HSE06-D3(BJ)//r²SCAN+rVV10 predicts that a neutral Bi atom on Ge's site in Cl-covered Ge(001)-2×1 (1.28 nm² cell) (remark: r2SCAN+rVV10 missed its lab check) has a segregation energy from the ninth atomic layer to the second atomic layer (negative if favourable) of -0.31 eV, a segregation energy from the ninth atomic layer to the third atomic layer (between the dimer rows) (negative if favourable) of -0.25 eV, a segregation energy from the ninth atomic layer to the third atomic layer (under a dimer row) (negative if favourable) of -0.07 eV, a segregation energy from the ninth atomic layer to the fourth atomic layer (under a dimer row) (negative if favourable) of 0.04 eV, a segregation energy from the ninth atomic layer to the sixth atomic layer (negative if favourable) of -0.04 eV and a segregation energy from the ninth atomic layer to the top atomic layer, with that site's Cl gone to the gas as ½ Cl2 (negative if favourable) of -0.43 eV.
RPBE//r²SCAN+rVV10 gives a neutral Sb atom on Si's site in clean silicon (001) 2×1 surface under an equibiaxial in-plane strain of −1.5% (2.29 nm² slab cell) (remark: r2SCAN+rVV10 missed its lab check; may include the trapping of the dopant's carrier; the reference's carrier lies at the surface, so it depends on that one's depth) a segregation energy from the ninth atomic layer to the second atomic layer (negative if favourable) of -0.53 eV.